In3AlS2Se4 (space group No. 1) by HSE06 (remark: doubtful: it includes the strain energy of another functional's geometry) -> energy of mixing ΔE_mix (reference states: Al2SSe2 and In2SSe2, both in space group Cc) 1.581 meV/atom
Al3InS2Se4 (space group P1) by HSE06 (remark: doubtful: it includes the strain energy of another functional's geometry) -> energy of mixing ΔE_mix (reference states: Al2SSe2 and In2SSe2, both in space group Cc) 1.543 meV/atom